Compound; Space group; System; Functional; Result; experiment
Sb2O3; P42/nmc; -; r2SCAN+rVV10; "density ρ 6.12 g/cc; energy above the lowest-energy combination of other phases 49 meV per atom; atomization energy per atom 4.23 eV per atom"; Sb2O3 (phase not stated): density = 5.6 g/cm³, cohesive energy = 4.0547 eV per atom (0 K)
HMn2N; P4/mmm; -; r²SCAN; calculated bandgap 0.00 eV; -
Cu3Au-type Au3Li; -; -; phonons alone in PBEsol, at 300 K; electronic mean free path ℓ at T = 300 K 21.4 nm; -
Cu2Ga4NbTi; I4/mmm; -; r2SCAN+rVV10; V/N 14.3 Å³/atom; -
BaO2Sr; Fd-3m; -; HSE06; calculated bandgap 3.87 eV; -
F6GaLi2Na; R3; -; r²SCAN; V/N 10.5 Å³/atom; -
AgAlS2; P3m1; -; r²SCAN; average electron effective mass 0.27 m0; -
Cu3Te4Ti; P-43m; -; r²SCAN; phonon-limited resistivity at 300 K along the most conductive direction (r2SCAN) 125.57 uOhm cm; -
CaH6RbRh; R3m; -; HSE06; calculated bandgap 4.47 eV; -
Sn2TaS2; R-3m; -; r2SCAN, from the Fermi surface; mean free-carrier plasma frequency ωpl 5.31 eV; -
FS2Y; Cmmm; -; HSE06; calculated minimum direct energy gap 1.40 eV; -
Mg2Ru2Al; I4/mmm; wavelength: 633, thickness: 10; PBEsol, from the optical spectrum; plasma frequency of the Drude term 4.87 eV; -
SSeZn2; P-4m2; -; HSE06; formation energy from the elements -0.91 eV per atom; -
AcNbO4; I4_1/a; -; r²SCAN; ε(0) 14.4; -
Hg4TaCl6; P-31m; -; r2SCAN+rVV10; total magnetic moment per atom 0.00 μB per atom; -
CuIn5Se8; P-4; -; HSE06; calculated bandgap 1.04 eV; CuIn5Se8 (phase not stated): band gap = 1.15 eV
MnNaP; P4/nmm; -; r2SCAN+rVV10; V/N 18.4 Å³/atom; -
CaY2S3; P-3m1; -; r²SCAN; "density ρ 4.01 g/cc; energy above the lowest-energy combination of other phases -3 meV per atom; atomization energy per atom 5.53 eV per atom; density of states at the Fermi level 0.29 per eV per atom"; -
HgO; P63mc; -; r2SCAN with spin-orbit coupling; "Eg (r2SCAN+SOC) 0.00 eV; topological bandgap Eg from r2SCAN 0.00 eV"; -
ScGa2Cl4F; P4/mmm; -; r2SCAN+rVV10; formation energy from the elements -1.91 eV per atom; -
InN4NbTi; Ima2; -; r²SCAN; calculated bandgap 1.26 eV; -
As2Hg; I4_122; -; r²SCAN; formation energy from the elements 0.03 eV per atom; -
LaPS; P2_1/m; -; r2SCAN+rVV10; total magnetic moment per atom 0.00 μB per atom; -
Ba2O6WZn; Fm-3m; temperature: 300; r²SCAN; "largest principal value of the r2SCAN BTE lattice thermal conductivity tensor at 300 K 4.55 W/(m K); lowest directional κL at 300 K (r2SCAN, phonon BTE) 4.55 W/(m K); max/min LTC anisotropy at 300 K (DFT-r2SCAN + BTE) 1.00; direction-averaged phonon thermal conductivity of the isotopically pure crystal at 300 K from the Boltzmann transport equation with r2SCAN 4.58 W/(m K); mode-averaged phonon linewidth normalized by frequency at 300 K with the r2SCAN meta-GGA 2.2 %; r2SCAN BTE coherent share of κ_lat at 300 K 7 %"; -